| Formula | System | Theory | Remark | Result |
|---|---|---|---|---|
| amorphous oxide with a metal composition of In:Ga:Zn = 2:1:2 | O atom (bonded to 2 In and 2 Zn at 1.91 to 2.22 Å), defect-free, quenched sample 3 | LAK on r2SCAN geometries | such values missed their lab check; a learned potential made the glass | C_Q (e²qQ/h) of ¹⁷O 2.25 MHz |
| low-density amorphous InGaZnO4 (4.75 g/cm³) | O atom (bonded to 1 Ga and 2 Zn; 2.92 Å from the defect) at interstitial H (charge +1; as a hydroxyl; nearest metals Zn at 2.4 Å, Ga at 2.5 Å, Zn at 2.7 Å, Zn at 3.3 Å and Zn at 3.3 Å) | HSE06 on r2SCAN geometries | such values missed their lab check; a learned potential made the glass; includes a lasting rearrangement of the glass | C_Q (e²qQ/h) of ¹⁷O 5.92 MHz |
| amorphous oxide with a metal composition of In:Ga:Zn = 1:1:2 | O atom (bonded to 1 In and 3 Zn at 1.92 to 2.29 Å) (the lower in coupling of 2 such), defect-free, quenched sample 6 | HSE06 on r2SCAN geometries | such values missed their lab check; a learned potential made the glass; the sign means little, as η is near 1 | C_Q (e²qQ/h) of ¹⁷O 2.13 MHz |
| amorphous In-Zn-O with In:Zn = 1:5 | O atom (bonded to 1 In and 3 Zn; 3.36 Å from the defect) at an O vacancy holding one H (charge -1; as H on metal; the missing O was bonded to 4 Zn; nearest metals Zn at 1.8 Å, Zn at 1.9 Å, Zn at 2.2 Å, Zn at 2.8 Å and Zn at 3.4 Å) | HSE06 on r2SCAN geometries | such values missed their lab check; a learned potential made the glass; it may ionize in a larger cell; metals trap two of the electrons, and in HSE06 such forms are almost never as stable as charge +1 | C_Q (e²qQ/h) of ¹⁷O 2.79 MHz |
| amorphous In-Zn-O with In:Zn = 1:3 | O atom (neighbours Zn at 1.99 Å (which has 4 O), Zn at 2.01 Å (4 O), Zn at 2.03 Å (3 O), Zn at 2.04 Å (4 O); 3.33 Å from the defect) at an O vacancy holding two H (charge 0; as two H on metals; the missing O was bonded to 2 In and 2 Zn; nearest metals Zn at 1.9 Å, Zn at 2.3 Å, In at 2.4 Å, In at 2.6 Å and Zn at 2.7 Å) | LAK on r2SCAN geometries | such values missed their lab check; a learned potential made the glass; includes a lasting rearrangement of the glass | C_Q (e²qQ/h) of ¹⁷O 3.77 MHz; η_Q 0.57 |
| amorphous oxide with a metal composition of In:Ga:Zn = 1:3:2 | O atom (bonded to 1 In and 2 Ga; 2.48 Å from the defect) at an O vacancy holding one H (charge -1; as H on metal; the missing O was bonded to 1 In, 1 Ga and 2 Zn; nearest metals Zn at 1.4 Å, Ga at 1.6 Å, Zn at 2.3 Å, In at 2.4 Å and Ga at 3.4 Å) | HSE06 on r2SCAN geometries | such values missed their lab check; a learned potential made the glass; it may ionize in a larger cell; metals trap two of the electrons, and in HSE06 such forms are almost never as stable as charge +1 | C_Q (e²qQ/h) of ¹⁷O 4.92 MHz |
| amorphous In-Ga-O with In:Ga = 1:1 | O atom (bonded to 4 In at 2.07 to 2.36 Å), defect-free, quenched sample 4 | HSE06 on r2SCAN geometries | such values missed their lab check; a learned potential made the glass | C_Q (e²qQ/h) of ¹⁷O -3.47 MHz |
| amorphous In-Ga-Zn oxide (In:Ga:Zn = 3:1:2) | O atom (bonded to 1 In, 1 Ga and 1 Zn at 1.85 to 2.08 Å) (the lower in coupling of 2 such), defect-free, quenched sample 6 | r2SCAN meta-GGA | such values missed their lab check; a learned potential made the glass | C_Q (e²qQ/h) of ¹⁷O 3.97 MHz; η_Q 0.62 |
| amorphous Ga-Zn-O with Ga:Zn = 1:5 | O atom (bonded to 4 Zn; 3.07 Å from the defect) at interstitial H (charge -1; as H on metal; nearest metals Zn at 1.7 Å, Zn at 1.8 Å, Zn at 2.6 Å, Zn at 3.3 Å and Zn at 3.3 Å) | r2SCAN meta-GGA | such values missed their lab check; a learned potential made the glass; usually not the lowest form at this charge | C_Q (e²qQ/h) of ¹⁷O 2.74 MHz; η_Q 0.64 |
| amorphous In-Ga-O with In:Ga = 2:1 | O atom (bonded to 4 In; 3.34 Å from the defect) at an O vacancy holding one H (charge +1; as H on metal; the missing O was bonded to 2 In and 1 Ga; nearest metals In at 1.9 Å, In at 2.1 Å, Ga at 2.6 Å, Ga at 3.1 Å and Ga at 3.3 Å) | LAK on r2SCAN geometries | such values missed their lab check; a learned potential made the glass | C_Q (e²qQ/h) of ¹⁷O -2.15 MHz |
| amorphous oxide with a metal composition of In:Ga:Zn = 1:1:4 | O atom (bonded to 1 Ga and 2 Zn; 2.98 Å from the defect) at an O vacancy (charge +2; the missing O was bonded to 1 Ga and 3 Zn; nearest metals Zn at 1.8 Å, Zn at 2.3 Å, Zn at 2.3 Å, Ga at 2.3 Å and Ga at 3.2 Å) | r2SCAN meta-GGA | such values missed their lab check; a learned potential made the glass; includes a lasting rearrangement of the glass | C_Q (e²qQ/h) of ¹⁷O 4.31 MHz; η_Q 0.40 |
| amorphous oxide with a metal composition of In:Ga:Zn = 5:1:6 | O atom (bonded to 1 In and 3 Zn; to 1 In and 2 Zn without the defect; 3.10 Å from the defect) at an O vacancy (charge 0; the missing O was bonded to 2 In and 2 Zn; nearest metals Zn at 1.7 Å, In at 1.8 Å, In at 2.0 Å, Zn at 2.4 Å and Zn at 3.1 Å) | r2SCAN meta-GGA | such values missed their lab check; a learned potential made the glass | C_Q (e²qQ/h) of ¹⁷O 3.96 MHz; η_Q 0.64 |
| amorphous oxide with a metal composition of In:Ga:Zn = 1:3:6 | O atom (bonded to 1 In, 1 Ga and 2 Zn; 3.59 Å from the defect) at an O vacancy holding two H (charge 0; as two H on metals; the missing O was bonded to 1 In, 1 Ga and 2 Zn; nearest metals Ga at 1.8 Å, Zn at 1.8 Å, Zn at 2.5 Å, In at 2.9 Å and Zn at 3.5 Å) | r2SCAN meta-GGA | such values missed their lab check; a learned potential made the glass; includes a lasting rearrangement of the glass | C_Q (e²qQ/h) of ¹⁷O 3.14 MHz; η_Q 0.56 |
| amorphous-phase Ga2O3 | O atom (bonded to 3 Ga; 2.98 Å from the defect) at an O vacancy (charge +2; the missing O was bonded to 2 Ga; nearest metals Ga at 2.4 Å, Ga at 2.7 Å, Ga at 3.0 Å, Ga at 3.3 Å and Ga at 3.5 Å) | HSE06 on r2SCAN geometries | such values missed their lab check; a learned potential made the glass | C_Q (e²qQ/h) of ¹⁷O 6.35 MHz |
| amorphous oxide with a metal composition of In:Ga:Zn = 1:4:1 | O atom (bonded to 2 Ga and 2 Zn; 2.44 Å from the defect) at an O vacancy holding one H (charge -1; as H on metal; the missing O was bonded to 3 Ga; nearest metals Ga at 1.8 Å, Ga at 2.0 Å, Ga at 2.3 Å, In at 2.8 Å and Ga at 2.9 Å) | r2SCAN meta-GGA | such values missed their lab check; a learned potential made the glass; metals trap two of the electrons, and in HSE06 such forms are almost never as stable as charge +1; includes a lasting rearrangement of the glass | C_Q (e²qQ/h) of ¹⁷O -2.42 MHz; η_Q 0.80 |
| amorphous Ga-Zn oxide (Ga:Zn = 2:1) | O atom (bonded to 2 Ga and 1 Zn; 3.42 Å from the defect) at interstitial H (charge -1; as H on metal; nearest metals Ga at 1.7 Å, Ga at 1.8 Å, Ga at 3.2 Å, Ga at 3.3 Å and Ga at 3.6 Å) | r2SCAN meta-GGA | such values missed their lab check; a learned potential made the glass; usually not the lowest form at this charge; includes a lasting rearrangement of the glass | C_Q (e²qQ/h) of ¹⁷O 4.15 MHz; η_Q 0.09 |
| amorphous oxide with a metal composition of In:Ga:Zn = 4:1:1 | O atom (bonded to 2 In and 2 Ga; 3.69 Å from the defect) at an O vacancy (charge +2; the missing O was bonded to 3 In and 1 Zn; nearest metals Zn at 2.1 Å, In at 2.4 Å, In at 2.7 Å, In at 2.8 Å and Ga at 3.2 Å) | r2SCAN meta-GGA | such values missed their lab check; a learned potential made the glass; includes a lasting rearrangement of the glass | C_Q (e²qQ/h) of ¹⁷O 3.44 MHz; η_Q 0.32 |
| amorphous oxide with a metal composition of In:Ga:Zn = 2:1:3 | O atom (bonded to 1 In and 3 Zn; 3.96 Å from the defect) at interstitial H (charge -1; as a hydroxyl; nearest metals Zn at 2.5 Å, Zn at 2.6 Å, In at 2.7 Å, In at 2.9 Å and Zn at 2.9 Å) | LAK on r2SCAN geometries | such values missed their lab check; a learned potential made the glass; it may ionize in a larger cell; metals trap two of the electrons, and in HSE06 such forms are almost never as stable as charge +1 | C_Q (e²qQ/h) of ¹⁷O -2.16 MHz |
| amorphous oxide with a metal composition of In:Ga:Zn = 2:2:1 | O atom (bonded to 3 In at 2.07 to 2.11 Å), defect-free, quenched sample 6 | r2SCAN with semicore states | such values missed their lab check; a learned potential made the glass | C_Q (e²qQ/h) of ¹⁷O 5.15 MHz |
| amorphous oxide with a metal composition of In:Ga:Zn = 1:2:1 | O atom (bonded to 2 In and 1 Ga; 3.93 Å from the defect) at interstitial H (charge -1; as a hydroxyl; nearest metals Zn at 2.3 Å, Zn at 2.4 Å, Ga at 2.5 Å, In at 2.7 Å and In at 3.0 Å) | r2SCAN meta-GGA | such values missed their lab check; a learned potential made the glass; metals trap two of the electrons, and in HSE06 such forms are almost never as stable as charge +1; the sign means little, as η is near 1 | C_Q (e²qQ/h) of ¹⁷O 4.34 MHz; η_Q 0.93 |
| amorphous oxide with a metal composition of In:Ga:Zn = 5:1:3 | O atom (bonded to 2 In, 1 Ga and 1 Zn; 3.77 Å from the defect) at an O vacancy (charge +2; the missing O was bonded to 3 In and 1 Zn; nearest metals In at 2.3 Å, In at 2.7 Å, Zn at 2.7 Å, In at 2.8 Å and In at 3.4 Å) | HSE06 on r2SCAN geometries | such values missed their lab check; a learned potential made the glass; includes a lasting rearrangement of the glass | C_Q (e²qQ/h) of ¹⁷O 1.63 MHz |
| amorphous In-Zn-O with In:Zn = 1:1 | O atom (bonded to 4 In; 2.65 Å from the defect) at interstitial H (charge -1; as a hydroxyl; nearest metals Zn at 2.0 Å, In at 2.4 Å, In at 2.7 Å, In at 2.7 Å and In at 3.0 Å) | r2SCAN meta-GGA | such values missed their lab check; a learned potential made the glass; metals trap two of the electrons, and in HSE06 such forms are almost never as stable as charge +1 | C_Q (e²qQ/h) of ¹⁷O 2.34 MHz; η_Q 0.08 |
| amorphous In-Ga-Zn oxide (In:Ga:Zn = 2:1:1) | O atom (bonded to 2 In and 2 Ga; 3.06 Å from the defect) at interstitial H (charge +1; as a hydroxyl; nearest metals In at 2.5 Å, Ga at 2.7 Å, In at 2.7 Å, In at 2.8 Å and In at 3.1 Å) | r2SCAN meta-GGA | such values missed their lab check; a learned potential made the glass | C_Q (e²qQ/h) of ¹⁷O 2.32 MHz; η_Q 0.53 |
| amorphous Ga-Zn oxide (Ga:Zn = 1:2) | O atom (bonded to 2 Ga and 2 Zn; 3.88 Å from the defect) at an O vacancy (charge +2; the missing O was bonded to 1 Ga and 3 Zn; nearest metals Ga at 2.1 Å, Zn at 2.2 Å, Zn at 2.4 Å, Zn at 3.1 Å and Zn at 3.1 Å) | r2SCAN meta-GGA | such values missed their lab check; a learned potential made the glass | C_Q (e²qQ/h) of ¹⁷O 4.19 MHz; η_Q 0.42 |
| amorphous oxide with a metal composition of In:Ga:Zn = 10:1:1 | O atom (bonded to 3 In and 1 Zn; 2.78 Å from the defect) at an O vacancy (charge 0; the missing O was bonded to 2 In and 1 Ga; nearest metals In at 1.7 Å, In at 1.8 Å, Ga at 2.2 Å, In at 3.6 Å and Zn at 3.8 Å) | HSE06 on r2SCAN geometries | such values missed their lab check; a learned potential made the glass; it may ionize in a larger cell | C_Q (e²qQ/h) of ¹⁷O 1.81 MHz |
| amorphous Ga-Zn-O with Ga:Zn = 1:1 | O atom (bonded to 1 Ga and 2 Zn; 1.73 Å from the defect) at interstitial H (charge +1; as a hydroxyl; nearest metals Ga at 2.4 Å, Ga at 2.6 Å, Zn at 2.6 Å, Zn at 2.6 Å and Zn at 2.6 Å) | LAK on r2SCAN geometries | such values missed their lab check; a learned potential made the glass; includes a lasting rearrangement of the glass | C_Q (e²qQ/h) of ¹⁷O 3.67 MHz |
| amorphous In-Ga-O with In:Ga = 1:2 | O atom (bonded to 2 In and 1 Ga; 2.34 Å from the defect) at interstitial H (charge -1; as a hydroxyl; nearest metals In at 2.4 Å, In at 2.7 Å, In at 2.7 Å, In at 2.8 Å and In at 3.0 Å) | HSE06 on r2SCAN geometries | such values missed their lab check; a learned potential made the glass; it may ionize in a larger cell; metals trap two of the electrons, and in HSE06 such forms are almost never as stable as charge +1; includes a lasting rearrangement of the glass | C_Q (e²qQ/h) of ¹⁷O 6.55 MHz |